Calculated properties

Ag3Cu3Pt (Cmcm) | r²SCAN | average distance from Pt to its 8 nearest neighbors: 2.673 Å